DFT results

A free-standing 2D crystal of TaNbS2Se2 (C2/m, No. 12) (2 ML) was studied in PBE+D3(BJ), where its cleavage energy equals 0.55 J/m². A (001) slab of HfGe2 (hafnium digermanide) (~9 Å thick, outermost Hf replaced by Lu) was studied in GGA-PBE, where its density of states within about 0.2 eV of the Fermi level equals 0.503 states/eV per atom. Mo-site Nb in a sheet of MoSe2 (molybdenum diselenide) (doped with 8.33% niobium) was studied in GGA-PBEsol (remark: doubtful: the k-mesh, or the interpolation on it, may be too coarse), where its work function equals 5.46 eV. Within r2SCAN+D3(BJ), a neutral vacant In site (next to 1 In and 3 Se) in In3GaSe3S (P3m1, No. 156) (vs. pure elements, 32 atoms/cell) is found to have a defect formation energy of 3.20 eV. Within LDA, a neutral vacant Hg site (next to 4 Te) in Hg3STe2 (P3m1, No. 156) (24-site supercell) is found to have a calculated gap between filled and empty levels of 0.000 eV. Within r2SCAN+rVV10, a neutral Ni vacancy in Zr3Ni3Sb4 (I-43d) (40-atom cell, from the pure elements) is found to have a defect formation energy of 1.23 eV. Within PET-OMat-S+D3(BJ) (machine-learned potential), BiSbSTe2 (C2/m, No. 12) is found to have a volume of 29.9 Å³ per atom. PtCuGaAs(11-20) (P3m1, No. 156) (slab thickness = 7.6 Å) was studied in MACE-MPA-0 (machine-learned potential), where its surface energy equals 0.68 J/m². A neutral vacant Zr site (next to 6 Pt, 5 Si and 4 Zr) in Zr3TiPt4Si4 (Pm, No. 6) (vs. pure elements, 24 atoms/cell) was studied in r²SCAN, where its defect formation energy equals 3.90 eV. Ti2Si2N4SO (Cm, No. 8) was studied in GGA-PBE, where its static permittivity equals 15.4. K3NaSe2O6 (P-3, No. 147) was studied in SevenNet-l3i5 (machine-learned potential), where its shear modulus (Hill average) equals 9.67 GPa, its Young's modulus (Hill average) equals 26.05 GPa, its elastic constant C11 equals 49.18 GPa, its elastic constant C12 equals 27.89 GPa, its elastic constant C13 equals 14.36 GPa and its elastic constant C33 equals 45.57 GPa. Within GGA-PBEsol, the (11-20) surface of AuInTe2 (P3m1) (9.1 Å film) is found to have an ionization potential of 5.10 eV. ordered AlP0.5As0.5 (R3m, No. 160) was studied in GGA-PBE, where its calculated band gap equals 1.37 eV. Zr3Te2S (R32) was studied in GGA-PBE, where its highest zone-centre vibration of the computed cell equals 245.8 cm⁻¹ and its energy of mixing from ZrTe and ZrS in the P-6m2 structure equals 113.0 meV/atom. Within MACE-MPA-0 (machine-learned potential), BaSrTa2N2O4 (I-42m, No. 121) is found to have a highest zone-centre vibration of the computed cell of 858.2 cm⁻¹. Within LDA, Zr3Ti3V2C4N4 (P2/m, No. 10) is found to have a density of states within about 0.4 eV of the Fermi level of 0.410 states/eV per atom.